* HfSnGe$_4$Si$_2$O$_{16}$ in Cm, no. 8, -3% (100) biaxial strain, out-of-plane dimension fixed: PET-OMAD-S (machine-learned potential) E(ε) − E(0) 38.23 meV/atom, ⟨σ$_∥$⟩ (tension positive) -22.63 GPa
* rutile TiO2 in P42/mnm, +3% uniaxial strain along [001]: GFN1-xTB (tight binding) E(ε) − E(0) 5.951 meV/atom, axial stress under uniaxial loading (tensile positive) 6.610 GPa
* CaZrPd$_4$Bi$_2$ in R-3m, no. 166, under biaxial strain of +1.5% in the (0001) plane: PET-MAD-S 1.6 (machine-learned potential) E(ε) − E(0) 4.538 meV/atom, ⟨σ$_∥$⟩ (tension positive) 2.333 GPa
* CdCl2 in R-3m, +4.5% biaxial strain in the (0001) plane, other dimensions held: PBE+D4 E(ε) − E(0) 22.42 meV/atom, ⟨σ$_∥$⟩ (tension positive) 2.901 GPa
* TaNb$_5$As$_2$P$_4$ in Imm2, no. 44, under biaxial strain of +0.5% in the (001) plane: PBEsol E(ε) − E(0) 0.841 meV/atom, ⟨σ$_∥$⟩ (tension positive) 1.859 GPa
* TiCoAgAl in P4mm, no. 99, under biaxial strain of -1.2% in the (001) plane: EAM (force field) (remark: doubtful: it relaxed to a cell whose proportions differ from the given one's by over 8%) E(ε) − E(0) 1.607 meV/atom, ⟨σ$_∥$⟩ (tension positive) -1.406 GPa
* LaIr$_3$GeSi in P6/mmm, no. 191, -4.5% (0001) biaxial strain, out-of-plane dimension fixed: PET-OMat-S (machine-learned potential) E(ε) − E(0) 103.4 meV/atom, ⟨σ$_∥$⟩ (tension positive) -23.83 GPa
* ordered Cd$_{0.5}$Hg$_{0.5}$Te in P3m1, no. 156, +2% (0001) biaxial strain, out-of-plane dimension fixed: PET-OMat-S+D3(BJ) (machine-learned potential) E(ε) − E(0) 7.822 meV/atom, ⟨σ$_∥$⟩ (tension positive) 1.656 GPa
* AgLiCl2 in R-3m, -0.5% uniaxial strain along [0001]: PBE+D3 E(ε) − E(0) 0.054 meV/atom, axial stress under uniaxial loading (tensile positive) -0.185 GPa
* α-GaPO$_4$ in P3$_1$21, no. 152, +1.5% shear deformation between [1-100] and [0001]: r²SCAN+D3(BJ)-ATM E(ε) − E(0) 0.338 meV/atom, tangential stress 0.568 GPa
* Sr$_2$SiCO$_6$ in R32, no. 155, under biaxial strain of +1% in the (0001) plane: PBE E(ε) − E(0) 0.955 meV/atom, ⟨σ$_∥$⟩ (tension positive) 1.031 GPa
* clausthalite (PbSe), uniaxial strain ∥ [110]: +0.8%: PET-MAD-S 1.6 (machine-learned potential) E(ε) − E(0) 0.268 meV/atom, axial stress under uniaxial loading (tensile positive) 0.345 GPa
* LaBN$_2$ in P-1, no. 2, +3% (010) biaxial strain, out-of-plane dimension fixed: PBEsol E(ε) − E(0) 21.92 meV/atom, ⟨σ$_∥$⟩ (tension positive) 9.049 GPa
* SiGe in I-4m2, +3% uniaxial strain along [110]: Tersoff (force field) E(ε) − E(0) 6.398 meV/atom, axial stress under uniaxial loading (tensile positive) 3.234 GPa
* In2AlGaN4 in Cm, +0.5% biaxial strain in the (100) plane: PET-OMat-S (machine-learned potential) E(ε) − E(0) 0.637 meV/atom, ⟨σ$_∥$⟩ (tension positive) 1.502 GPa
* ordered IrPdGe$_{0.5}$Si$_{0.5}$ in P3m1, no. 156, under biaxial strain of +1.5% in the (10-10) plane: MACE-MPA-0 (machine-learned potential) E(ε) − E(0) 3.380 meV/atom, ⟨σ$_∥$⟩ (tension positive) 2.408 GPa
* ordered PbS$_{0.5}$Se$_{0.25}$Te$_{0.25}$ in R3m, no. 160, under biaxial strain of -2% in the (0001) plane: MACE-MPA-0 (machine-learned potential) E(ε) − E(0) 4.517 meV/atom, ⟨σ$_∥$⟩ (tension positive) -1.211 GPa
* cuprite-type Ag$_2$O, +1.2% shear deformation between [001] and [110]: r2SCAN E(ε) − E(0) -0.013 meV/atom, tangential stress -0.012 GPa
* Sn4Ge9Si3 in Cm, -2% biaxial strain in the (100) plane: PBE E(ε) − E(0) 8.914 meV/atom, ⟨σ$_∥$⟩ (tension positive) -2.769 GPa
* NaZnF$_3$ in Pnma, no. 62, under biaxial strain of +3% in the (001) plane: PBEsol E(ε) − E(0) 7.478 meV/atom, ⟨σ$_∥$⟩ (tension positive) 3.471 GPa
* Ti$_2$CoNiGe$_2$ in Pmn2$_1$, no. 31, under biaxial strain of +2.4% in the (001) plane: PET-OMat-S (machine-learned potential) E(ε) − E(0) 10.55 meV/atom, ⟨σ$_∥$⟩ (tension positive) 4.961 GPa
* ordered Ba$_{0.5}$Sr$_{0.5}$HfO$_3$ in P4/mmm, no. 123, under biaxial strain of -1% in the (001) plane: PET-OMAD-S (machine-learned potential) E(ε) − E(0) 3.461 meV/atom, ⟨σ$_∥$⟩ (tension positive) -4.038 GPa
* ordered HgS$_{0.5}$Se$_{0.5}$ in P3m1, no. 156, under biaxial strain of +1.2% in the (0001) plane: r2SCAN E(ε) − E(0) 1.993 meV/atom, ⟨σ$_∥$⟩ (tension positive) 0.999 GPa
* ordered GeS$_{0.5}$Se$_{0.25}$Te$_{0.25}$ in Cm, no. 8, uniaxial strain ∥ [001]: -1.5%: PET-OMAD-S (machine-learned potential) E(ε) − E(0) 0.895 meV/atom, axial stress under uniaxial loading (tensile positive) -0.788 GPa
* Ag in R-3m, no. 166, uniaxial strain ∥ [1-100]: +1.5%: EAM (force field) E(ε) − E(0) 1.192 meV/atom, axial stress under uniaxial loading (tensile positive) 1.482 GPa
* La2PbS4 in I-42d, +3% uniaxial strain along [110], other dimensions held: PBE E(ε) − E(0) 4.710 meV/atom, axial stress under uniaxial loading (tensile positive) 1.898 GPa
* ordered GeS$_{0.125}$Se$_{0.875}$ in Cm, no. 8, under biaxial strain of +1.6% in the (001) plane: rev-vdW-DF2 E(ε) − E(0) 3.224 meV/atom, ⟨σ$_∥$⟩ (tension positive) 1.392 GPa
* MgCo$_6$Ge$_6$ in P6/mmm, no. 191, under biaxial strain of -0.5% in the (10-10) plane: SevenNet-l3i5 (machine-learned potential) E(ε) − E(0) 0.647 meV/atom, ⟨σ$_∥$⟩ (tension positive) -1.575 GPa
* Ag$_5$PS$_4$I$_2$ in Amm2, no. 38, under biaxial strain of +2% in the (001) plane: r²SCAN+D3(BJ) E(ε) − E(0) 2.733 meV/atom, ⟨σ$_∥$⟩ (tension positive) 0.929 GPa
* Ruddlesden–Popper Sr$_3$Ru$_2$O$_7$ in I4/mmm, no. 139, [110] axis strained by -2.25%, remaining dimensions unchanged: SevenNet-l3i5 (machine-learned potential) E(ε) − E(0) 4.031 meV/atom, axial stress under uniaxial loading (tensile positive) -4.239 GPa
* SiSn in R-3m, +1% biaxial strain in the (11-20) plane: GFN1-xTB (tight binding) E(ε) − E(0) 1.782 meV/atom, ⟨σ$_∥$⟩ (tension positive) 1.012 GPa
* Sb$_2$Te$_2$Se, 2D form, isotropic in-plane strain of +1%: PET-OMAD-S (machine-learned potential) E(ε) − E(0) 0.748 meV/atom, average in-plane stress σ$_{2D}$ (+ tensile, − compressive) 0.290 N/m